{"compound": "gas-phase reaction Co(CO)2(NO)(PH3) → Co(CO)(NO)(PH3) + CO", "method": "PBE0-D3(BJ)", "remark": "this method missed its lab check; the functionals disagree widely", "bond dissociation enthalpy at 298 K [kJ/mol]": 148.3, "entropy of reaction, ΔS_rxn (T = 298 K, P = 1 bar) [J/(mol K)]": 164}
{"compound": "gaseous SiI", "system": "name: iodosilylidyne radical", "method": "PBE0-D3(BJ)//ωB97X-D3(BJ)", "adiabatic IP [eV]": 7.33}
{"compound": "clean Rh(111)", "system": "N atom (bonded to N, and to 2 Rh of the surface) of intact adsorbed N2O, coverage 1.01 per nm²", "method": "RPBE ΔSCF on r2SCAN+rVV10 geometries", "remark": "at best metastable, as a reacted form is lower", "Fermi-referenced N 1s XPS binding energy calibrated to a single measured peak [eV]": 397.49}
{"compound": "conversion of surface-bound cyclo[C(CHCH)CHCHCHCHCH] to cyclo[C(CHC)CHCHCHCHCH] by O adatoms, with OH* as co-product, on Ru(10-15)", "method": "rev-vdW-DF2", "remark": "not checked against measurements", "ΔE of reaction with adsorbates at infinite separation [eV]": -0.10}
{"compound": "amorphous InGaZnO4 (a-InGaZnO4)", "system": "Zn atom (neighbours O at 1.91, 1.95, 2.01 and 2.12 Å; nearest metal Ga at 3.06 Å; 6.27 Å from the defect) at an O vacancy (charge +1; the missing O was bonded to 2 Ga and 1 Zn; nearest metals Ga at 1.1 Å, Zn at 2.1 Å, Ga at 2.8 Å, Ga at 3.0 Å and Ga at 3.2 Å)", "method": "r²SCAN", "remark": "a learned potential made the glass; this form is never the stable one in HSE06", "s-orbital spin population in the atom's PAW sphere [electrons]": 0.002, "np↑ − np↓ within the atomic PAW sphere [electrons]": 0.002, "d-projected spin population within the atomic PAW sphere [electrons]": 0.001}
{"compound": "gaseous TaF4(OSiMe3)⁺", "system": "doublet, rearranged, cation of: tetrafluoro(trimethylsiloxo)tantalum", "method": "ωB97X-D3(BJ)", "shortest d(Ta–F) [Å]": 1.832, "distance between Ta and O [Å]": 1.852}
{"compound": "In-Ga-O in the amorphous phase (In:Ga at. ratio 3:1)", "system": "O atom (bonded to 3 In and 1 Ga; 2.71 Å from the defect) at an O vacancy holding two H (charge +2; as one H on metal and a hydroxyl; the missing O was bonded to 1 In and 2 Ga; nearest metals Ga at 1.7 Å, Ga at 2.2 Å, In at 2.4 Å, In at 3.2 Å and Ga at 3.4 Å)", "method": "LAK on r2SCAN geometries", "remark": "such values missed their lab check; a learned potential made the glass; includes a lasting rearrangement of the glass", "electric quadrupole coupling constant C_Q of the O-17 nucleus [MHz]": 1.99}
{"compound": "reaction HMe-amd* → Me-amd* + H* on Ir(111)", "system": "HMe-amd: N,N'-dimethylacetamidine, Me-amd: N,N'-dimethylacetamidinate", "method": "RPBE//rev-vdW-DF2", "transition-state energy relative to the adsorbed reactant [eV]": 0.41, "ETS − E(gas-phase reactant) [eV]": 0.06}
{"compound": "β-Si3N4(0001) with 6.0 NH2/nm² and 6.0 NH/nm²", "system": "band of the antisymmetric N-H stretch of NH2 bonded to Si (one mode per cell) at the reacting site before the step N-MoF5* + NH3 → N-MoF4(NH2)* + HF (earlier: MoF6 binds at N-H and loses F as HF; one surface proton had also moved), 1.5 nm² cell", "method": "r2SCAN+rVV10", "mean length of the bonds involved in the stretch [Å]": 1.012, "Cartesian harmonic force constant k coupling the two atoms along their bond [eV/Å²]": 41.8}
{"compound": "cluster of 2 W atoms on a WS2 monolayer", "system": "unreacted with the surface", "method": "r2SCAN+rVV10", "remark": "this method missed its lab check; rests on an intact structure that is metastable against reacting with the surface", "energy of the heaped or upright form less the flat-lying form [eV]": 0.14}
{"compound": "RuAl2", "space_group": "I4/mmm", "system": "r2SCAN structure", "method": "GGA-PBEsol", "remark": "its Fermi surface is small, so slight doping could change this greatly; it has a gap, or nearly one, in some functional, so may be no metal", "ballistic-limit conductance per cross-sectional area, current crossing the (001) plane [×10¹⁵ S/m²]": 0.0535, "ballistic-limit conductance per cross-sectional area, current crossing the (100) plane [×10¹⁵ S/m²]": 0.0437, "ballistic-limit conductance per cross-sectional area, current crossing the (110) plane [×10¹⁵ S/m²]": 0.0433, "ballistic-limit conductance per cross-sectional area, current crossing the (101) plane [×10¹⁵ S/m²]": 0.0450, "ballistic-limit conductance per cross-sectional area, current crossing the (111) plane [×10¹⁵ S/m²]": 0.0443}
{"compound": "reaction acac* → CH3C(O)CC(CH3)O* + H* on Al-terminated RuAl(100)", "system": "acac: acetylacetonate", "method": "harmonic transition-state theory on RPBE//rev-vdW-DF2", "log10 of the forward rate constant in s⁻¹ at 200 °C": 6.8, "log10 of the forward rate constant in s⁻¹ at 300 °C": 8.2, "log10 of the forward rate constant in s⁻¹ at 400 °C": 9.1, "log10 of the reverse rate coefficient in s⁻¹ per surface site at 300 °C, for unit coverages of the reacting species": 3.8}
{"compound": "the aqueous cleavage of the Si-Si bond of SiH3-SiH3 (a cluster model of silicon) by water (helped by NH3)", "system": "3 further explicit waters, etchant at 1 mol/L, associative path", "method": "DLPNO-CCSD(T)/CBS//B3LYP-D4 plus ωB97M-V/SMD solvation", "remark": "this method missed its lab check", "Gibbs free energy of the reactant complex relative to the separated reactants at 25 °C [kJ/mol]": 31.0, "G_rel of the Si–O bond-forming, H-transfer transition state TS1 (25 °C, zero at separated reactants) [kJ/mol]": 88.7, "ΔG(INT1, adduct) at 25 °C relative to separated reactants [kJ/mol]": 82.4, "Gibbs free energy ΔG at 25 °C of the second transition state, in which the Si–Si bond breaks, referenced to infinitely separated reactants [kJ/mol]": 92.8, "G_rel of intermediate 2 after bond scission and attachment of a new group to the center (25 °C, reference: separated reactants) [kJ/mol]": 74.6, "free energy of the H-transfer transition state TS3 relative to the isolated reactants at 25 °C [kJ/mol]": 75.5}
{"compound": "bare W(110)", "system": "C atom (in C6H17N3Si; bonded to 3 H and N; C-N 1.45 Å) of reacted SiH(NMe2)3 (split into C6H18N3Si (on W) and H (on W)), coverage 0.88 per nm²", "method": "PBEsol ΔSCF on r2SCAN+rVV10 geometries", "remark": "its lab check passed, but had no case like this; other products may be lower; the hole is probably overscreened in this small cell", "Fermi-referenced C 1s XPS binding energy calibrated to a single measured peak [eV]": 285.59}
{"compound": "clean Mo(110)", "system": "surface Mo atom (bonded to 10 Mo, and to F of the adsorbate; level with the adsorbate-free surface's top heavy atom; one of 3 alike) beside adsorbed atomic F, coverage 0.89 per nm²", "method": "PBEsol ΔSCF on r2SCAN+rVV10 geometries", "remark": "its lab check passed, but had no case like this", "Fermi-referenced Mo 3d5/2 XPS binding energy calibrated to a single measured peak [eV]": 227.81, "EB(Mo 3d5/2) − EB(substrate Mo 3d5/2) [eV]": -0.09}
{"compound": "F-loss channel forming SbO⁻ in DEA to gaseous SbOF", "method": "CCSD(T)//ωB97X-D3(BJ)", "remark": "not checked against measurements", "thermodynamic threshold energy at 0 K [eV]": 3.24}
{"compound": "the gas-phase dissociation AlMe2(CF3)⁺ → AlMe2⁺ + CF3", "method": "ωB97M-V//ωB97X-D3(BJ)", "remark": "not checked against measurements", "reaction energy for dissociation at 0 K [eV]": 0.29}
{"compound": "InF3(01-12)", "system": "reaction In(Me2amd)* + F* + H(Me2amd)(g) → In(Me2amd)2* + HF(g) (Me2amd = N,N'-dimethylacetamidinate) at a top In atom (originally bonded to 6 F), 1.17 nm² cell", "method": "r2SCAN+rVV10", "remark": "not checked against measurements; a state may be metastable", "reaction energy of the ligand's uptake [eV]": 0.93}
{"compound": "gaseous TeMe(NEtMe)", "method": "PBE0-D3(BJ)", "molecular dipole moment [D]": 1.52, "HOMO energy, E_HOMO [eV]": -5.81, "calculated HOMO–LUMO gap [eV]": 5.14, "E_ZPE [kJ/mol]": 384.8, "entropy at 298 K and standard pressure [J/(mol K)]": 403, "harmonic frequency of the strongest IR band [1/cm]": 2966}
{"compound": "Co(0001) slab with adsorbed Al(acac)(CH3)2", "system": "acac: acetylacetonate", "method": "detailed balance with unit sticking on optB88-vdW//rev-vdW-DF2", "remark": "the same calculation in rev-vdW-DF2 missed its lab check on binding energies", "lg(k_des/s⁻¹) at T = 200 °C": 6.5, "lg(k_des/s⁻¹) at T = 300 °C": 8.9, "lg(k_des/s⁻¹) at T = 400 °C": 10.6}
{"compound": "reaction SnF2(NH2)2(g) + e⁻ → SnF2(NH2)⁻(g) + NH2⁺(g) + e⁻", "method": "ωB97M-V//ωB97X-D3(BJ)", "remark": "not checked against measurements", "thermodynamic threshold energy at 0 K [eV]": 10.96}
{"compound": "methylated amorphous SiO2 with 2.8 Si-CH3/nm² and 1.4 OH/nm² (model of SiOCH)", "system": "FC6H4NH2 adsorbed, 1.45 nm² cell", "method": "rev-vdW-DF2//r2SCAN+rVV10", "remark": "not checked against measurements; one patch of a glass that a learned potential made; the slab may have a lower form", "adsorption energy of the intact molecule, negative when bound [eV]": -0.91}
{"compound": "V_O near the a-SiO2/a-InGaZnO4 interface, model 2", "system": "5.5 Å into the amorphous InGaZnO4 from interface 2, at a site bonded to 3 Ga + 1 In", "method": "HSE", "remark": "one site in one model", "net spin polarization N↑ − N↓ in charge state 0 [μ_B]": 0.00, "smallest Ga-In spacing across the vacancy for defect charge 0 [Å]": 3.22}
{"compound": "amorphous HfO2 with 6.7 OH per nm²", "system": "reaction O-H* + HfCp2Cl2 → O-Hf(C5H5)2Cl* + HCl (HfCp2Cl2 = dichlorobis(cyclopentadienyl)hafnium) at a full inhibitor layer of (dimethylamino)trimethylsilane (bound by SiMe3(NMe2) + H* → SiC3H9* + C2H7N; 2.5 per nm²), 1.19 nm² cell, gas at 10 Pa", "method": "transition-state theory on HSE06-D3(BJ)//r2SCAN+rVV10", "remark": "not checked against measurements; one patch of a glass that a learned potential made; with estimated vibrations", "Arrhenius activation energy referenced to the adsorbed state at 250 °C [eV]": 1.87, "log10 of the forward rate constant from the adsorbed state (s⁻¹) at 250 °C": -4.6, "log10 of the reactive sticking probability at 250 °C": -18.6}